compound, space group, case, functional, remark, result
Al6Ni5Pd, No. 12, -1.5% (010) biaxial strain, DFT (PBEsol), -, lattice constant a 8.090 Å; lattice constant b 5.911 Å; lattice constant c 6.374 Å; density 6.445 g/cm³; mean distance to the nearest neighbour 2.474 Å; shortest distance from Ni to its first shell of neighbours 2.461 Å
ZnCdTe2, No. 156, -2% strain applied along the [11-20] axis, DFT (PBE), -, volume 33 Å³/atom
Sn6C5Ge, R3, -, DFT (PBEsol), doubtful: the gap is so narrow that the bands may be inverted, electron effective mass 0.05 m_e
Sn2Co3Mn3, No. 115, -, RPBE, -, density of states within about 0.2 eV of the Fermi level 1.050 states/eV per atom; spin polarisation near the Fermi level -58.44 %; largest spin moment on one atom 2.893 μB